DFT results

At the r2SCAN level, La16Cu15ZnSb32 (space group I-42m, #121) shows a shear modulus G of 32 GPa and a Young's modulus of elasticity of 83 GPa.

At the r2SCAN level, Y11Ta5O28 (space group C2/m, #12) shows a ΔHf of -3.6 eV/atom.

According to r2SCAN, the (10-11) surface of Ni2HfSb (space group P63/mmc) (no spin) has a surface energy of 1.8 J m⁻².

According to r2SCAN, CaGa2Se4 (space group Cccm, #66) has a ΔHf of -1.2 eV/atom.

At the PBEsol level, Ti5Ge4 (space group Pnma, #62) (compare: mixture) shows a GGA-PBEsol atomic volume of 15.61 Å^3/atom and a formation energy calculated with the PBEsol functional of -0.766 eV/atom.

At the r2SCAN level, the (001) surface of Cu2Sb-type MnAlGe (space group P4/nmm) shows an E_ads(H) from r2SCAN of -0.264 eV, an energy of adsorption of CO (r²SCAN meta-GGA) of -0.81 eV and a r2SCAN adsorption energy of H relative to that of CO of 0.55 eV.

According to r2SCAN, Mn4N3 (space group I4/mmm, #139) has a V/N of 10 Å^3/atom.

According to PBEsol, Hf3C2O (space group C2/m, #12) has a ΔHf of -1.6 eV/atom.

According to a hydrogen-like model (on r2SCAN's band mass), interstitial lithium in AgCuCdGeSe4 (space group I-4, #82) (remark: a hydrogen-like estimate) has a donor depth below Ec of 0.01 eV and a trap depth of the deepest defect level, relative to the nearest band edge of 0.01 eV.

At the r2SCAN level, AgCdInS3 (space group Cm, #8) shows a net magnetization of 0.0 μB/atom.

At the r2SCAN level, Ga7Sn8MoF40 (space group P-1, #2) shows an incompressibility of 25 GPa.

According to r2SCAN, CaPtSb (space group Pnma) has a net magnetization of 0.0 μB/atom.

At the G₀W₀@r2SCAN level, Ba2PdH4 (space group Pnma, #62) shows a calculated G₀W₀ gap of 2.56 eV.

According to r2SCAN, the (001) face of YMgCu10 (space group Pmmm, #47) has a surface energy of 1.4 J m⁻².

According to r2SCAN, CuPd5S8 (space group F-43m, #216) has a net magnetization of 0.0 μB/atom.

According to LDA, ZrTa3C4 (space group I4/mmm, #139) has a shear modulus G of 230 GPa and a Young's modulus of elasticity of 559 GPa.

At the band alignment (HSE06, as a correction to r2SCAN+rVV10) level, the (0001) face of SrBi2O6 (space group P-31m, #162) (remark: about 1.9 eV less on a face of like energy) shows a HSE06 electron injection barrier from rutile TiO2 at the most stable facet of 1.17 eV.

At the r2SCANh level, La7InAl7TiO24 (space group P1, #1) shows a calculated band gap of 2.5 eV.

At the r2SCAN level, the (111) face of Ti2TcCo (space group Fm-3m, #225) shows a surface energy of 2.9 J m⁻².

At the the study of a defect (r2SCAN+rVV10, against HSE06's band edges) level, P on Te's site in ZnTe (space group P6422) shows a defect formation energy for a midgap Fermi level, minimized over the allowed atomic chemical potentials of 0.27 eV.

At the r2SCAN level, the (110) surface of LaZn2Al2 (space group I4/mmm) shows a work function Φ of 3.8 eV.

According to r2SCAN+rVV10, CuMgInTe3 (space group Cm) has a shallow-donor binding energy in the hydrogenic effective-mass approximation of 14.5 meV, a hydrogenic donor radius of 46.3 Å and a static dielectric constant for point-charge screening of 10.7.

According to the RPA on the rivals' mixture (on r2SCAN's orbitals), Mg5CdS6 (space group C2/m, #12) has a ΔE_RPA relative to the competing phase mixture of 26 meV/atom.

According to HSE06, FeSb2O6 (space group P42/mnm) has a calculated min. direct gap of 0.46 eV, a density of 6.41 g/cm³ and an energy relative to the most stable decomposition products of -7 meV/atom.